{"compound": "the gas-phase protolysis Ru(Me-amd)2(CO)2 + (CH3)2NNH2 → Ru(CH3N(CH3)NH)(Me-amd)(CO)2 + HMe-amd", "system": "HMe-amd: N,N'-dimethylacetamidine, Me-amd: N,N'-dimethylacetamidinate", "method": "ωB97X-D3(BJ)", "R_Ru–N (reacting bond in reactant 1) [Å]": 2.09, "Ru–N Mayer bond order in the first reactant (reacting bond)": 1.02, "Hirshfeld stockholder charge of the first reactant's ruthenium atom [e]": 0.42, "second reactant's reacting H–N bond length [Å]": 1.01, "H–N Mayer bond order in the second reactant (reacting bond)": 0.99}
{"compound": "gas-phase reaction Ru(cyclo[CHCHCHCHN])(EtCp) + Si(NH2)4 → Ru(cyclo[CHCHCHCHN])(NH2) + Si(NH2)3(cyclo[C(CH2CH3)CHCHCHCH])", "system": "second reactant: a molecular model of an amino group; surface modeled: silicon nitride", "method": "ωB97X-D3(BJ)", "length of the new ruthenium–nitrogen bond in the first reaction product [Å]": 1.89, "MBO of the newly formed Ru–N bond in product 1": 0.96, "Hirshfeld charge of Ru in the first product [e]": 0.36, "d(Si–C) of the new bond in the second product [Å]": 1.92, "Mayer bond order between the newly bonded Si and C atoms in the second product": 0.85, "Hirshfeld charge on Si in the second product [e]": 0.45}